Crystal; Space group; Case; Functional; Remark; e²qQ/h for ⁶⁹Ga [MHz]; Voronoi atomic spin population ρ [electrons]
β-Ga2O3; -; As_{O} center, charge +2, spin 1/2, on the O site with 3 Ga at a mean 1.91 Å, about C1 symmetry, nucleus: Ga with 4 O at 1.82 to 1.89 Å, 3.06 Å from the atom with the most spin; DD-PBE0 on HSE06 geometries; this charge is never the stable one; 15.1; 0.004
wurtzite GaN; P63mc; Fe on Ga's site, charge 0, spin 5/2, about C3v symmetry, nucleus: Ga with 4 N at 1.94 to 1.95 Å, 3.18 Å from the atom with the most spin, mean of 3 alike; PBEsol on HSE06 geometries; -; 3.77; 0.013
InGaZnO4; P2/m; Al on Ga's site next to interstitial F, Ga and Zn ordered in rows, charge 0, spin 1/2, about C1 symmetry, nucleus: Ga with 5 O at 1.87 to 2.14 Å, 3.44 Å from the atom with the most spin; PBEsol on HSE06 geometries; -; 5.40; 0.000